Computed values

r²SCAN with HSE06 band edges predicts that substitutional Nd on the Li site (Nd_Li) in LiGaSi2O6 clinopyroxene (space group C2/c, no. 15) (remark: further charges may be stable; The perfect crystal gains by a distortion that a defect or a carrier set off in another calculation, so it is probably unstable at 0 K, and these numbers are for the undistorted form) has a number of unpaired spins in the +2 charge state (4f electrons not counted) of 0.00 and a number of unpaired spins in the +1 charge state (4f electrons not counted) of 1.
r²SCAN with HSE06 band edges gives a La-on-Tm antisite (La_Tm) in LaTmO3 (space group Pnma, no. 62) (remark: further charges may be stable) a number of unpaired spins in the 0 charge state (4f electrons not counted) of 0.00, a number of unpaired spins in the -1 charge state (4f electrons not counted) of 1 and a number of unpaired spins in the -3 charge state (4f electrons not counted) of 1.
r²SCAN with HSE06 band edges predicts that substitutional Ho on the Cd site (Ho_Cd) in CdPtGeO5 (space group C2/c, no. 15) (remark: further charges may be stable) has a number of unpaired spins in the +1 charge state (4f electrons not counted) of 0.00 and a number of unpaired spins in the 0 charge state (4f electrons not counted) of 1.
r²SCAN with HSE06 band edges gives Ca on Tm's site in LiCaTmF6 (space group P42nm) (remark: further charges may be stable) a number of unpaired spins in the 0 charge state (4f electrons not counted) of 1 and a number of unpaired spins in the -1 charge state (4f electrons not counted) of 0.00.
r²SCAN with HSE06 band edges predicts that Zr on Ho's site in HoAl3(BO3)4 (space group R32) has a number of unpaired spins in the +1 charge state (4f electrons not counted) of 0.00, a number of unpaired spins in the 0 charge state (4f electrons not counted) of 1, a number of unpaired spins in the -1 charge state (4f electrons not counted) of 2, a number of unpaired spins in the -2 charge state (4f electrons not counted) of 1 and a number of unpaired spins in the -3 charge state (4f electrons not counted) of 0.00.
r²SCAN with HSE06 band edges gives substitutional Mg on the Tm site (Mg_Tm) in Tm2Ti2O7 (space group Fd-3m, no. 227) a number of unpaired spins in the +2 charge state (4f electrons not counted) of 1, a number of unpaired spins in the +1 charge state (4f electrons not counted) of 0.00 and a number of unpaired spins in the -1 charge state (4f electrons not counted) of 0.00.
r²SCAN with HSE06 band edges gives Pm on K's site in K4B10O15(OH)4 (space group C2/c) (site 8f at 0.22 0.39 0.35) a number of unpaired spins in the +2 charge state (4f electrons not counted) of 0.00, a number of unpaired spins in the +1 charge state (4f electrons not counted) of 1, a number of unpaired spins in the 0 charge state (4f electrons not counted) of 0.00, a number of unpaired spins in the -1 charge state (4f electrons not counted) of 1 and a number of unpaired spins in the -2 charge state (4f electrons not counted) of 0.00.
r²SCAN with HSE06 band edges predicts that substitutional Ho on the Mg site (Ho_Mg) in antifluorite Mg2Sn (space group Fm-3m, no. 225) has a number of unpaired spins in the +1 charge state (4f electrons not counted) of 0.00 and a number of unpaired spins in the 0 charge state (4f electrons not counted) of 1.